Within r²SCAN+rVV10 with HSE06 band edges, P63/mmc MoS2(0001) on P63/mmc MoSe2(0001) is found to have a valence band offset Ev(MoS2) − Ev(MoSe2) of -0.47 eV and a conduction band offset Ec(MoS2) − Ec(MoSe2) of -0.43 eV. Within r²SCAN+rVV10 with HSE06 band edges, R-3c GaF3(01-12) on P41212 TeO2(100) is found to have a valence band offset Ev(GaF3) − Ev(TeO2) of -6.87 eV and a conduction band offset Ec(GaF3) − Ec(TeO2) of -3.23 eV. C2/m SrBi2O4(100) on P6/mmm Li3N(10-10) was studied in r²SCAN+rVV10 with HSE06 band edges, where its valence band offset Ev(SrBi2O4) − Ev(Li3N) equals -2.12 eV and its conduction band offset Ec(SrBi2O4) − Ec(Li3N) equals -0.60 eV. Within r²SCAN+rVV10 with HSE06 band edges, a MgAl2O4 (110)/Bi2Al4O9 (100) junction is found to have a valence band offset Ev(MgAl2O4) − Ev(Bi2Al4O9) of -1.37 eV and a conduction band offset Ec(MgAl2O4) − Ec(Bi2Al4O9) of 2.04 eV. an AlGaAs2 (100) [zincblende (110)]/cubic CdS (110) junction was studied in r²SCAN+rVV10 (remark: not checked against measurements), where its valence band offset Ev(AlGaAs2) − Ev(CdS) equals 1.09 eV and its conduction band offset Ec(AlGaAs2) − Ec(CdS) equals 0.95 eV. an AlInP2 (001) [zincblende (100)]/GaAs (100) junction, coincidence cell 2 was studied in hybrid DFT (HSE06) (remark: not checked against measurements), where its valence band offset Ev(AlInP2) − Ev(GaAs) equals -0.68 eV and its conduction band offset Ec(AlInP2) − Ec(GaAs) equals 0.17 eV. In the lab, the interface of GaAs with In0.5Al0.5P shows a valence band offset of 0.62 eV (GaAs's edge is the higher) and a conduction band offset of 0.31 eV (In0.5Al0.5P's edge is the higher). Within r²SCAN+rVV10 with HSE06 band edges, a BP (110)/La2Zr2O7 (110) junction is found to have a valence band offset Ev(BP) − Ev(La2Zr2O7) of 2.43 eV and a conduction band offset Ec(BP) − Ec(La2Zr2O7) of -1.17 eV. Within r²SCAN+rVV10 with HSE06 band edges, a KLaO2 (10-14)/AlGa3N4 (010) [wurtzite (11-20)] junction is found to have a valence band offset Ev(KLaO2) − Ev(AlGa3N4) of -1.64 eV and a conduction band offset Ec(KLaO2) − Ec(AlGa3N4) of -0.24 eV.